First-principles data

ωB97X-D3(BJ) gives the gas-phase reaction Ru(C2H5)Cp(CO)2 + Si(OH)2(OSiH3)2 → Ru(OSi(OH)(OSiH3)2)Cp(CO)2 + C2H6 (second reactant: a molecular model of a geminal silanol; surface modeled: silica) a Ru-O distance (new bond in the first product) of 2.06 Å, a Ru-O Mayer bond order (new bond in the first product) of 0.61, a Hirshfeld charge on the Ru in the first product of 0.41 e, a H-C distance (new bond in the second product) of 1.10 Å and a H-C Mayer bond order (new bond in the second product) of 0.98.
ωB97X-D3(BJ) gives the protonolysis reaction Ru(OH)Cl3(g) + H2O(g) → Ru(OH)2Cl2(g) + HCl(g) a Ru-O distance (new bond in the first product) of 1.81 Å, a Ru-O Mayer bond order (new bond in the first product) of 1.07, a Hirshfeld charge on the Ru in the first product of 0.65 e, a H-Cl distance (new bond in the second product) of 1.28 Å and a H-Cl Mayer bond order (new bond in the second product) of 0.99.